According to MVS, Mg2SnSe4 (Cmc21) has a directional harmonic mean hole mass ⟨1/m_h*⟩⁻¹ of 0.716 m_0.
According to DFT-LDA, ZnTiN2 (I-42d) has a directional harmonic mean hole mass ⟨1/m_h*⟩⁻¹ of 0.905 m_0.
According to rVV10, GeH₂Br₂ (C2/c, no. 15) (remark: doubtful) has a directional harmonic mean hole mass ⟨1/m_h*⟩⁻¹ of 1.823 m_0.
According to rev-vdW-DF2, PtN₂O₂ (R3̄m, no. 166) has a directional harmonic mean hole mass ⟨1/m_h*⟩⁻¹ of 3.661 m_0, a shear modulus (VRH average) of 20.93 GPa, a Young's modulus (Voigt–Reuss–Hill average) of 53.92 GPa, an elastic stiffness constant C11 of 194.3 GPa and an elastic stiffness constant C12 of 51.70 GPa.
At the hybrid DFT (HSE06) level, BN (P-6m2) (+2% uniaxial strain along [1-100]) (remark: doubtful) shows a directional harmonic mean hole mass ⟨1/m_h*⟩⁻¹ of 1.234 m_0.
At the SOGGA level, HgPbZn₈Se₆Te₄ (C2, no. 5) (remark: doubtful) shows a directional harmonic mean hole mass ⟨1/m_h*⟩⁻¹ of 1.394 m_0.
According to r2SCAN+D3(BJ), Mg₂TeCl₂ (P3̄m1, no. 164) has a directional harmonic mean hole mass ⟨1/m_h*⟩⁻¹ of 0.382 m_0, a shear modulus (VRH average) of 18.68 GPa, a Young's modulus (Voigt–Reuss–Hill average) of 46.52 GPa, an elastic stiffness constant C11 of 82.72 GPa and an elastic stiffness constant C12 of 22.94 GPa.
According to DFT (PBEsol), InAl₅P₂As₄ (P3m1, no. 156) (under 2 GPa pressure) has a directional harmonic mean hole mass ⟨1/m_h*⟩⁻¹ of 0.274 m_0.
According to DFT (PBEsol), SrNb₂S₆ (P3̄1m, no. 162) has a directional harmonic mean hole mass ⟨1/m_h*⟩⁻¹ of 0.499 m_0, an elastic stiffness constant C11 of 86.55 GPa, an elastic stiffness constant C12 of 60.16 GPa, an elastic stiffness constant C13 of 28.93 GPa and an elastic stiffness constant C33 of 31.11 GPa.
At the DFT-LDA level, NaNbS₂ (P6̄m2, no. 187) (ε_biax = -3% in the (0001) plane) (remark: doubtful) shows a directional harmonic mean hole mass ⟨1/m_h*⟩⁻¹ of 0.581 m_0.
According to DFT (PBEsol), Mg₃SnSe₂Te₂ (R3m, no. 160) (remark: doubtful: the gap is so narrow that the bands may be inverted) has a directional harmonic mean hole mass ⟨1/m_h*⟩⁻¹ of 0.480 m_0.
According to DFT (PBEsol), Ga₃Al₅P₇As (R3m, no. 160) (ε_biax = +1.5% in the (0001) plane) has a directional harmonic mean hole mass ⟨1/m_h*⟩⁻¹ of 0.293 m_0, an energy difference ΔE with respect to the unstrained lattice of 5.119 meV atom⁻¹ and an average in-plane stress (σ_xx + σ_yy)/2 (tensile > 0) of 2.666 GPa.